First-principles data

With RPBE ΔSCF on r²SCAN+rVV10 geometries, we obtain for a C atom (bonded to 3 H and Si; one of 3 alike) of intact adsorbed SiMe3Cl on bare Ru(0001) slab (0.99 nm⁻² coverage) (remark: not checked against measurements; at best metastable, as a reacted form is lower) a C 1s XPS chemical shift vs. C bonded to 3 H and Si in TMCS vapor with the work function of the adsorbate-free surface added of -0.99 eV.
Calculations on a C atom (in CH3; bonded to 3 H, and to 3 Mo of the surface) of the adsorbed product of the step NMe2* → NMe* + CH3* (earlier: NMe2 is adsorbed alone) on bare Mo(110) slab (0.89 nm⁻² coverage) with PBEsol ΔSCF on r²SCAN+rVV10 geometries (remark: not checked against measurements; the product may have lower forms) yield a core-level C 1s binding-energy shift (relative to C bonded to 3 H and N in gaseous HNMe2, after adding the adsorbate-free surface's work function) of -2.31 eV.
With r²SCAN ΔSCF on r²SCAN+rVV10 geometries, we obtain for a C atom (in C2H6In; bonded to 3 H and In; one of 2 alike) of the adsorbed product of the step O-H* + InMe3 → O-InMe2* + CH4 on hydroxylated wurtzite ZnO(0001), with 5.6 bridging OH per nm² (coverage 0.92 per nm²) (remark: not checked against measurements; the slab has an unscreened polarization field; the product may have lower forms) a C 1s XPS chemical shift vs. gas-phase In(CH3)3 (C bonded to 3 H and In) of -2.26 eV, an initial-state part of the C 1s shift (relative to C bonded to 3 H and In in gaseous InMe3) of -1.20 eV and a final-state (screening) part of the C 1s shift (relative to C bonded to 3 H and In in gaseous InMe3) of -1.06 eV.
With RPBE ΔSCF on r²SCAN+rVV10 geometries, we obtain for a C atom (bonded to H, 2 C and Co; one of 5 alike) of intact adsorbed CoCp(CO)2 on pristine RuAl(110) (1.00 nm⁻² coverage) (remark: not checked against measurements) a core-level C 1s binding-energy shift (relative to C bonded to H, 2 C and Co in gaseous CoCp(CO)2, after adding the adsorbate-free surface's work function) of -1.63 eV.
Calculations on a substitutional O dopant neighboring a substitutional Sn dopant (OC–SnC) in diamond (C) (charge -2, atom: C with 3 C at 1.46 to 1.53 Å and 1 Sn at 2.27 Å, 2.0 Å from the defect) with r²SCAN ΔSCF (remark: such values missed their lab check) yield a C 1s binding energy shift with respect to the pristine bulk of -4.68 eV, an initial-state component of the carbon 1s XPS chemical shift, referenced to the defect-free host of -4.36 eV and a screening contribution to the C 1s binding-energy shift with respect to the pristine crystal of -0.32 eV.
Calculations on a C atom (bonded to 4 Si at 1.83 to 1.91 Å; 2.7 Å from the defect's centre; 1.4 Å into the 4H-SiC from the interface at the Si face (0001) of 4H-SiC) at a C dangling bond (backed by three Si, a C adatom on the hollow site) (charge -1; 0.4 Å into the amorphous SiO2 from the interface at the Si face (0001) of 4H-SiC) in a stack of model 4 of a 4H-SiC slab with SiO2-covered polar surfaces with r²SCAN ΔSCF on HSE06 geometries (remark: atoms' shifts narrowly missed their lab check; one small model of the interface) yield a C 1s binding energy minus its average over interior sites of the 4H-SiC without the defect of -1.00 eV.
With HSE06 ΔSCF on r²SCAN+rVV10 geometries, we obtain for a C atom (in C6H18N3Sn; bonded to 3 H and N; one of 6 alike) of reacted Sn(NMe2)4 (split into C6H18N3Sn (on Si) and C2H6N (on Si)) on clean Si(100)-p(2×2) with buckled dimers (0.85 nm⁻² coverage) (remark: not checked against measurements; other products may be lower) a C 1s XPS peak shift in binding energy, referenced to the C site bonded to 3 H and N in the gas-phase TDMASn precursor of -0.15 eV.
Calculations on a C atom (bonded to 3 H and C; C-C 1.48 Å) of intact adsorbed acetone on amorphous Al2O3 with 7.2 OH per nm² (coverage 0.90 per nm²) with HSE06 ΔSCF on r²SCAN+rVV10 geometries (remark: not checked against measurements; one small patch, and a learned potential made the glass; the surface is metastable, as it has a lower form) yield a core-level C 1s binding-energy shift (relative to C bonded to 3 H and C in gaseous acetone) of -0.36 eV.